Computed values

Crystal & Symmetry & Case & Method & Remark & Result \\
\hline
Al$_3$CuNiCo & No. 99 & (110) slab, 4.1 Å film & PBEsol+DMFT & - & max. long-lived d moment (PM state) 0.530 μB; maximum short-time (τ = 0) d-shell moment 1.423 μB; quasiparticle mass enhancement 1.577 \\
CrTi2ZrN4 & P4/mmm & - & PBEsol+DMFT & - & max. long-lived d moment (PM state) 2.958 μB; maximum short-time (τ = 0) d-shell moment 3.268 μB \\
PtCo$_2$Ir & No. 129 & Pt-site Ga, 1 in 8 & PBEsol+DMFT & - & max. long-lived d moment (PM state) 0.887 μB; maximum short-time (τ = 0) d-shell moment 1.683 μB \\
MnCaF$_6$ & No. 12 & (010) slab, 11.4 Å film & PBEsol+DMFT & - & max. long-lived d moment (PM state) 2.940 μB; maximum short-time (τ = 0) d-shell moment 3.098 μB \\
NiPtCo$_2$ & No. 123 & neutral N in an interstitial position, 32-atom cell & PBEsol+DMFT & - & max. long-lived d moment (PM state) 1.416 μB; maximum short-time (τ = 0) d-shell moment 1.821 μB \\
Cr2As & P4/nmm & (001) surface, 6.2 Å film & PBEsol+DMFT & - & max. long-lived d moment (PM state) 2.005 μB; maximum short-time (τ = 0) d-shell moment 2.727 μB \\
silver aluminium oxide & No. 194 & Ag-site Nb, 1 in 8 & PBEsol+DMFT & - & max. long-lived d moment (PM state) 1.448 μB; maximum short-time (τ = 0) d-shell moment 1.917 μB \\
Al$_2$Rh$_2$FeMnTi$_2$ & No. 115 & neutral Mn-site vacancy, 32-atom cell & PBEsol+DMFT & - & max. long-lived d moment (PM state) 2.452 μB; maximum short-time (τ = 0) d-shell moment 2.834 μB \\
AlMn$_2$Mo & No. 225 & neutral Mn-on-Mo antisite defect, 32-atom cell & PBEsol+DMFT & - & max. long-lived d moment (PM state) 3.297 μB; maximum short-time (τ = 0) d-shell moment 3.527 μB \\
NiCo$_2$Pt$_{12}$ & No. 87 & - & PBEsol+DMFT & - & max. long-lived d moment (PM state) 1.679 μB; maximum short-time (τ = 0) d-shell moment 1.932 μB; quasiparticle mass enhancement 2.478 \\
L12 Pt$_3$Cr & - & Cr-site Zn, 1 in 8 & PBEsol+DMFT & - & max. long-lived d moment (PM state) 3.357 μB; maximum short-time (τ = 0) d-shell moment 3.642 μB \\
VTe$_2$H & No. 160 & - & PBEsol+DMFT & - & max. long-lived d moment (PM state) 0.000 μB; maximum short-time (τ = 0) d-shell moment 1.812 μB \\
NiCoLa & No. 187 & neutral H in an interstitial position, 24-atom cell & PBEsol+DMFT & - & max. long-lived d moment (PM state) 0.402 μB; maximum short-time (τ = 0) d-shell moment 1.491 μB \\
RuWO5 & Pmma & - & PBEsol+DMFT & - & max. long-lived d moment (PM state) 0.226 μB; maximum short-time (τ = 0) d-shell moment 1.552 μB; quasiparticle mass enhancement 1.218 \\
L12 Ni$_3$Pt & - & Pt-site Re, 1 in 8 & PBEsol+DMFT & - & max. long-lived d moment (PM state) 0.294 μB; maximum short-time (τ = 0) d-shell moment 1.057 μB \\
Au$_2$Ti & No. 139 & Ti-site W, 1 in 9 & PBEsol+DMFT & - & max. long-lived d moment (PM state) 0.510 μB; maximum short-time (τ = 0) d-shell moment 1.702 μB \\
Pt$_9$CoFe$_2$ & No. 123 & neutral Co-site vacancy, 48-atom cell & PBEsol+DMFT & not the ground state & max. long-lived d moment (PM state) 2.930 μB; maximum short-time (τ = 0) d-shell moment 3.065 μB \\
SrRuO3 & Imma & - & PBEsol+DMFT & - & max. long-lived d moment (PM state) 1.207 μB; maximum short-time (τ = 0) d-shell moment 1.852 μB; quasiparticle mass enhancement 2.566 \\
CuNiCo$_4$ & No. 146 & Co-site Al (next to 6 Co, 3 Cu and 3 Ni), 1 in 16 & PBEsol+DMFT & - & max. long-lived d moment (PM state) 1.016 μB; maximum short-time (τ = 0) d-shell moment 1.659 μB \\
tetragonal spinel V$_2$ZnO$_4$ & - & - & PBEsol+DMFT & not the ground state & max. long-lived d moment (PM state) 1.915 μB; maximum short-time (τ = 0) d-shell moment 2.138 μB \\
IrNiO4 & P2/c & (001) surface, 7.5 Å film & PBEsol+DMFT & - & max. long-lived d moment (PM state) 0.978 μB; maximum short-time (τ = 0) d-shell moment 1.538 μB; quasiparticle mass enhancement 2.461 \\
hexagonal zinc metatitanate & - & Zn-site Co, 1 in 8 & PBEsol+DMFT & - & max. long-lived d moment (PM state) 2.838 μB; maximum short-time (τ = 0) d-shell moment 2.871 μB \\
MoPd6Al & P4/mmm & Sn substituting for Al, 1 in 4 & PBEsol+DMFT & - & max. long-lived d moment (PM state) 0.844 μB; maximum short-time (τ = 0) d-shell moment 2.005 μB \\
L10 NiFe & P4/mmm & Pd substituting for Fe, 25% Pd & PBEsol+DMFT & - & max. long-lived d moment (PM state) 2.497 μB; maximum short-time (τ = 0) d-shell moment 2.731 μB \\
Ni$_8$PtCo$_2$ & No. 12 & (100) slab, 12.3 Å film & PBEsol+DMFT & - & max. long-lived d moment (PM state) 1.824 μB; maximum short-time (τ = 0) d-shell moment 1.956 μB \\
manganese(IV) oxide & - & (001) surface slab, about 10 Å thick, with Se for the outermost O & PBEsol+DMFT & - & max. long-lived d moment (PM state) 3.479 μB; maximum short-time (τ = 0) d-shell moment 3.683 μB \\
VCr2Pt8 & Immm & - & PBEsol+DMFT & - & max. long-lived d moment (PM state) 3.282 μB; maximum short-time (τ = 0) d-shell moment 3.570 μB \\
RuTiBa$_2$O$_6$ & No. 123 & - & PBEsol+DMFT & - & max. long-lived d moment (PM state) 0.928 μB; maximum short-time (τ = 0) d-shell moment 1.754 μB \\
MnScSi & No. 129 & (001) slab, 13.3 Å film & PBEsol+DMFT & - & max. long-lived d moment (PM state) 1.869 μB; maximum short-time (τ = 0) d-shell moment 2.551 μB \\
NbTaTi$_2$C$_4$ & No. 166 & neutral Ti-site vacancy, 32-atom cell & PBEsol+DMFT & - & max. long-lived d moment (PM state) 0.066 μB; maximum short-time (τ = 0) d-shell moment 1.642 μB \\
InMnF3 & C2/m & (100) surface, 16.2 Å film & PBEsol+DMFT & not the ground state & max. long-lived d moment (PM state) 4.917 μB; maximum short-time (τ = 0) d-shell moment 4.925 μB \\
InTi$_2$Hf$_3$ & No. 65 & - & PBEsol+DMFT & - & max. long-lived d moment (PM state) 0.242 μB; maximum short-time (τ = 0) d-shell moment 1.650 μB; quasiparticle mass enhancement 1.121 \\